Computed values

When an O atom (bonded to 3 Ga; 2.64 Å from the defect) at an O vacancy holding one H (charge +1; as H on metal; the missing O was bonded to 2 Ga and 1 Zn; nearest metals Ga at 1.6 Å, Zn at 2.4 Å, Ga at 2.4 Å, Ga at 3.1 Å and Ga at 3.1 Å) in amorphous Ga-Zn oxide (Ga:Zn = 2:1) is calculated with LAK on r2SCAN geometries (remark: such values missed their lab check; a learned potential made the glass), the ¹⁷O quadrupole coupling constant (C_Q) is 4.49 MHz. When an oxidative-addition intermediate for RhCl(PF3)(g) + GeH4(g) → RhH(GeH3)Cl(PF3)(g) (triplet electronic state, with both the bonds the reaction breaks and those it forms) is calculated with PBE0-D3(BJ)//ωB97X-D3(BJ) (remark: not checked against measurements), the relative enthalpy ΔH at 298 K (isolated reactants taken as zero) is -61.8 kJ/mol. We ran harmonic transition-state theory on optB88-vdW//rev-vdW-DF2 on Si2H6* → 2 SiH3* on Si-terminated TaSi2(10-12) with 6.5 nm⁻² of preadsorbed I (surface cell area 1.53 nm²) (remark: the same calculation in rev-vdW-DF2 missed its lab check on clean surfaces' barriers; the surface itself rearranges; the layer rearranges into a higher form than its reference, and a lower one may exist; the search may have missed a lower arrangement of the layer; any barrier to entering the layer is left out; no saddle, and the path may rise further) and found that its log10 of the reactive sticking probability at 300 °C, assuming no blocking by the layer is -18.7. When gaseous Mn(NH2)(CO)3 (name: amidotricarbonylmanganese) is calculated with r2SCAN-D4//ωB97X-D3(BJ) (remark: not checked against measurements; a ground state's spin is unsure), the adiabatic IE is 8.31 eV.